Calculated properties

We ran r2SCAN+D3(BJ) on Ba₂Bi₂O₂Te₃(0 1 0) (C2/m) (8.7 Å film) and found that its surface energy is 0.59 J/m².
When the (010) surface of Hg3Se2Te (Cc) (6.7 Å film) is calculated with HSE06 (remark: doubtful: it includes the strain energy of another functional's geometry), the surface energy is 0.15 J/m².
When Y₂PTe (R-3m) is calculated with r2SCAN, the ΔH_f is -1.82 eV/atom.
When Hf₄TiC₅(1 0 0) (I4/m) (14.4 Å film) is calculated with SG4, the calculated energy band gap is 0.00 eV.
When HgTlInPbBr₄ (Cm) is calculated with PBEsol, the electron effective mass is 0.31 m₀.
We ran PET-OMat-S (machine-learned potential) on ZrTiMo2C4 (C2/m) and found that its bulk modulus K is 272 GPa.
When the (010) surface of Sc5As4Se (Immm) (8.1 Å film) is calculated with MACE-MPA-0 (machine-learned potential), the surface energy is 0.70 J/m².
When Cr₂Rh₃Zn (P4/mmm) is calculated with PBEsol, the lowest optical phonon frequency at Γ (imaginary shown as negative) is 118.5 cm^-1.
When Pb substituting for Sn in WSnS2Se2 (P-6m2) (1 in 4) is calculated with r2SCAN+D3(BJ), the DOS within ~0.4 eV of E_F is 0.325 states/eV per atom.
We ran HISS on Mg₂PdBi (P4/mmm) and found that its DOS within ~0.4 eV of E_F is 0.295 states/eV per atom.
We ran r2SCAN on a neutral P self-interstitial in HfZr₃P₄ (P3m1) (32-atom cell) and found that its DOS within ~0.4 eV of E_F is 0.401 states/eV per atom.
We ran PBEsol on Pt5Ni4Cu (P4/mmm) and found that its average volume per atom is 12.9 Å³/atom.